a Si dangling bond (backed by three C) near the interface of SiO2 on 4H-SiC(11-20) (0.8 Å into the 4H-SiC from interface 2, total charge +1, reaction: Si-H → bare Si + H in a nearby bond) was studied in r2SCAN + transition-state theory with a kT/h prefactor (remark: one path at one site in one model; the same calculation in HSE06 missed its lab check), where its log10 of the zero-point-corrected reverse rate per second (at 125 °C) equals 8.7 and its log10 of the zero-point-corrected reverse rate per second (at 400 °C) equals 10.7.
OH adsorbed on the clean m-HfO2(-111) surface (coverage 0.76 per nm², intact) was studied in HSE06-D3//r2SCAN+rVV10 (remark: not checked against measurements), where its adsorption energy (negative if bound) equals -1.78 eV.
Within HSE06+rVV10 on r2SCAN+rVV10 geometries, one Mg atom on free-standing monolayer 1T-PtSe2 with one Se vacancy in the upper face (where it lands from above, in a periodic sheet of 47 atoms) is found to have a highest filled level relative to the vacuum (on the atom's side) of -5.58 eV and a lowest empty level relative to the vacuum (on the atom's side) of -4.61 eV.
Within r2SCAN+rVV10, a slab model of the orthorhombic Pca21 ZrO2 (111) surface (free-standing, 8 cation layers) (polar axis c, with 4 × (O replaced by 2 F) on each face per 46 Å² cell) (remark: not checked against measurements) is found to have a spacing between cation layers 1 and 2 (counted from the polarization's positive face) of 3.166 Å, a spacing between cation layers 2 and 3 (counted from the polarization's positive face) of 2.972 Å, a spacing between cation layers 3 and 4 (counted from the polarization's positive face) of 2.982 Å, a spacing between cation layers 4 and 5 (counted from the polarization's positive face) of 2.989 Å, a spacing between cation layers 5 and 6 (counted from the polarization's positive face) of 2.988 Å and a spacing between cation layers 6 and 7 (counted from the polarization's positive face) of 2.988 Å.